Simulation summary

Q: What does PBE0-D3(BJ) give for gaseous Sc(SMe)3?
A: The shortest Sc-S distance (centre to ligand) is 2.363 Å, the longest Sc-S distance (centre to ligand) is 2.393 Å, the intrinsic atomic orbital charge on the central Sc is 1.14 e and the Bader charge on the central Sc is 1.84 e.